Computed values

Calculations on PdSn3P4 in Pc with MS2 (remark: doubtful: it includes the strain energy of another functional's geometry) yield a configurational energy (I-42m ordering taken as zero) of 47.01 meV per atom.
Calculations on Ag2MgGeTe4 in C2, #5 with HSE06 yield a configurational energy (I-42m ordering taken as zero) of -12.49 meV per atom.
With WC, we obtain for HgCd2PbSe4 in Ama2, #40 (remark: doubtful: it includes the strain energy of another functional's geometry) a configurational energy (I-42m ordering taken as zero) of 0.627 meV per atom.
With r2SCAN+SOC, we obtain for HgLi2Br4 in I-4, #82 a configurational energy (I-42m ordering taken as zero) of 0.213 meV per atom.
Calculations on BiAg3Se4 in Pmm2, #25 with HSE06 (remark: doubtful: it includes the strain energy of another functional's geometry) yield a configurational energy (I-42m ordering taken as zero) of 77.81 meV per atom.
With HISS, we obtain for BeCu2SiS4 in I-4 (remark: doubtful: it includes the strain energy of another functional's geometry) a configurational energy (I-42m ordering taken as zero) of -40.86 meV per atom.
With HSE06, we obtain for FrRb2TaTe4 in P-42m (P222 order with 67% unlike pairs) a configurational energy (I-42m ordering taken as zero) of 6.330 meV per atom.
Calculations on AgLi3I4 in Pc, #7 with r2SCAN+D3(BJ)-ATM (remark: doubtful: it includes the strain energy of another functional's geometry) yield a configurational energy (I-42m ordering taken as zero) of 0.121 meV per atom.
Calculations on MgCu2Cl4 in C2, #5 with GFN1-xTB (tight binding) yield a configurational energy (I-42m ordering taken as zero) of 0.809 meV per atom.
With MACE-MPA-0 (machine-learned potential), we obtain for Ni3GeSe4 in Pmm2, #25 a configurational energy (I-42m ordering taken as zero) of 23.66 meV per atom.
With B3PW91, we obtain for ScCd2CuTe4 in Aem2, #39 (remark: doubtful: it includes the strain energy of another functional's geometry) a configurational energy (I-42m ordering taken as zero) of 7.256 meV per atom.
With N12, we obtain for MgCu2TiTe4 in Amm2 (remark: doubtful: it includes the strain energy of another functional's geometry) a configurational energy (I-42m ordering taken as zero) of 47.59 meV per atom.
Calculations on SnMg2SiN4 in I-4, #82 with r2SCAN yield a configurational energy (I-42m ordering taken as zero) of -24.94 meV per atom.
With PBEsol+D3, we obtain for Hg2CdMgSe4 in Amm2, #38 (remark: doubtful: it includes the strain energy of another functional's geometry) a configurational energy (I-42m ordering taken as zero) of -0.223 meV per atom.
With r2SCAN, we obtain for In4PAsSb2 in C2, #5 a configurational energy (I-42m ordering taken as zero) of -19.61 meV per atom.
Calculations on ZnCu2GeSe4 in Ama2, #40 with HSE06 (remark: doubtful: it includes the strain energy of another functional's geometry) yield a configurational energy (I-42m ordering taken as zero) of 2.473 meV per atom.
With LDA, we obtain for GaHg2NaS4 in P1, #1 (remark: doubtful: it includes the strain energy of another functional's geometry) a configurational energy (I-42m ordering taken as zero) of 25.66 meV per atom.
With PBEsol, we obtain for CdCu2GeTe4 in C2, #5 a configurational energy (I-42m ordering taken as zero) of 12.57 meV per atom.
With Hartree-Fock, we obtain for NaCuIn2Se4 in Aem2 (remark: doubtful: it includes the strain energy of another functional's geometry) a configurational energy (I-42m ordering taken as zero) of 40.91 meV per atom.
Calculations on GaZn2AgS4 in Aem2, #39 with N12-SX (remark: doubtful: it includes the strain energy of another functional's geometry) yield a configurational energy (I-42m ordering taken as zero) of 23.59 meV per atom.
With r2SCAN, we obtain for ordered AlAs0.25Sb0.75 in Amm2, #38 a configurational energy (I-42m ordering taken as zero) of 13.98 meV per atom.
Calculations on ZnCu2GeTe4 in C2, #5 with r2SCAN yield a configurational energy (I-42m ordering taken as zero) of -2.963 meV per atom.
Calculations on AlCd2AgS4 in C2, #5 with r2SCAN yield a configurational energy (I-42m ordering taken as zero) of 9.429 meV per atom.
With Stillinger-Weber (force field), we obtain for Hg2SeTe in I212121 a configurational energy (I-42m ordering taken as zero) of -1.173 meV per atom.
Calculations on AlCuAu2Te4 in P1, #1 with MS-B86bl (remark: doubtful: it includes the strain energy of another functional's geometry) yield a configurational energy (I-42m ordering taken as zero) of 4.074 meV per atom.
With r2SCAN, we obtain for GaCd2AgO4 in Ama2, #40 a configurational energy (I-42m ordering taken as zero) of 45.93 meV per atom.
With B3LYP, we obtain for Li2MgSiS4 in Aem2, #39 (remark: doubtful: it includes the strain energy of another functional's geometry) a configurational energy (I-42m ordering taken as zero) of 157.4 meV per atom.
With LC-ωPBE, we obtain for Ga2MgSiAs4 in Ama2, #40 (remark: doubtful: it includes the strain energy of another functional's geometry) a configurational energy (I-42m ordering taken as zero) of 58.50 meV per atom.
Calculations on Ag2CuLiCl4 in Pmm2, #25 with PET-OMat-S+D3(BJ) (machine-learned potential) yield a configurational energy (I-42m ordering taken as zero) of -0.832 meV per atom.
With r2SCAN, we obtain for Hg3ZnTe4 in Pc a configurational energy (I-42m ordering taken as zero) of 4.285 meV per atom.
With HSE06, we obtain for Zn2BeMgSe4 in C2, #5 a configurational energy (I-42m ordering taken as zero) of 7.814 meV per atom.
Calculations on ZnHg2MgSe4 in C2, #5 with N12 (remark: doubtful: it includes the strain energy of another functional's geometry) yield a configurational energy (I-42m ordering taken as zero) of -2.959 meV per atom.